First-principles data

Within HSE06, a neutral vacant tin site (VSn) in Mg3O8Sn2Zn (Imm2, No. 44) (28-atom cell) is found to have a net spin moment of the cell of 4 μB and a largest spin moment on one atom of 0.824 μB.
Within r2SCAN+rVV10, Na substituting for Mo in 2H-MoSe2 (P63/mmc) (1 in 8) (remark: doubtful: the moment doesn't fit the electron count, so bands are partly filled on this k-mesh) is found to have a net spin moment of the cell of 2.745 μB and a largest spin moment on one atom of 0.550 μB.
Within optB88-vdW, S substituting for O in BaCuO6I (P312) (16.7% S) is found to have a net spin moment of the cell of 0.000 μB and a largest spin moment on one atom of 0.000 μB.
A phosphorus atom occupying a sulfur lattice site (PS) (next to 3 Bi) in Bi3S3SbTe3 (Cm, No. 8) (1 in 9) was studied in TASK (remark: doubtful: the moment doesn't fit the electron count, so bands are partly filled on this k-mesh), where its net spin moment of the cell equals 0.765 μB and its largest spin moment on one atom equals 0.075 μB.